Calculated properties

* Hf2TiNbN4 (space group Imma), Imma order with 62% unlike pairs: r²SCAN DOS near E_F (about ±0.4 eV) 0.389 states/eV per atom, energy relative to the ordered P2/m structure 18.12 meV per atom
* orthorhombic Au-Ag-In compound AuAg9In2 (space group Cmmm), ε_[100] = +1.6%, uniaxial: r²SCAN DOS near E_F (about ±0.4 eV) 0.282 states/eV per atom, axial stress under uniaxial loading (tensile positive) 1.499 GPa
* orthorhombic Pt-Fe-Ni compound Pt7FeNi8 (space group Fmmm): LDA DOS near E_F (about ±0.4 eV) 1.419 states/eV per atom, degree of spin polarisation around E_F -34.22 %, largest single-site spin moment (m_max) 2.967 μB
* monoclinic tantalum niobium nitride (TaNbN2) (space group C2), (010) plane strained biaxially by +0.5%: GGA-PBE DOS near E_F (about ±0.4 eV) 0.132 states/eV per atom, E_strained − E_unstrained 1.013 meV per atom, average in-plane stress (σ_xx + σ_yy)/2 (tensile > 0) 2.929 GPa
* tetragonal V5B2Si (space group I4/mcm), ε_[100] = +2.4%, uniaxial: GGA-PBEsol DOS near E_F (about ±0.4 eV) 0.495 states/eV per atom, E_strained − E_unstrained 8.466 meV per atom, axial stress under uniaxial loading (tensile positive) 10.20 GPa
* Pd3Ni4Ge4Si (space group I4mm), +2% biaxial strain in the (001) plane, other dimensions held: LAK DOS near E_F (about ±0.4 eV) 0.404 states/eV per atom
* trigonal Cu2SSe (space group P3m1): BLYP DOS near E_F (about ±0.4 eV) 0.395 states/eV per atom
* Ruddlesden-Popper Sr3Mo2O7 (space group I4/mmm), +2% biaxial strain in the (001) plane, other dimensions held: RPBE DOS near E_F (about ±0.4 eV) 0.394 states/eV per atom, average in-plane stress (σ_xx + σ_yy)/2 (tensile > 0) 5.789 GPa
* cubic tantalum iron sulfide (Ta4FeS8) (space group F-43m): r²SCAN DOS near E_F (about ±0.4 eV) 0.513 states/eV per atom, degree of spin polarisation around E_F -48.54 %, largest single-site spin moment (m_max) 3.355 μB
* monoclinic AlB6N4Sb3 (space group Cm): LAK DOS near E_F (about ±0.4 eV) 0.146 states/eV per atom
* Hf3Zr3Al6C10 (space group P3m1), at 5 GPa: r²SCAN DOS near E_F (about ±0.4 eV) 0.081 states/eV per atom
* HfZr6TiN8 (space group P2/m), +3% uniaxial strain along [010], other dimensions held: r²SCAN DOS near E_F (about ±0.4 eV) 0.347 states/eV per atom, E_strained − E_unstrained 14.37 meV per atom, axial stress under uniaxial loading (tensile positive) 12.83 GPa
* orthorhombic lead cadmium tin telluride (Pb3CdSn2Te6) (space group Amm2), (100) plane strained biaxially by -3%: GGA-PBE (remark: doubtful) DOS near E_F (about ±0.4 eV) 0.125 states/eV per atom
* hexagonal vanadium tungsten molybdenum sulfide (V2WMoS8) (space group P-6m2), (0001) plane strained biaxially by -0.75%: LDA DOS near E_F (about ±0.4 eV) 0.386 states/eV per atom, largest single-site spin moment (m_max) 0.001 μB
* monoclinic W3MoGeSi7 (space group Pm), (010) plane strained biaxially by -2%: vdW-DF-cx DOS near E_F (about ±0.4 eV) 0.121 states/eV per atom
* orthorhombic Ir-Ni-Ag-Al compound Ir2NiAgAl8 (space group C222): GGA-PBE DOS near E_F (about ±0.4 eV) 0.445 states/eV per atom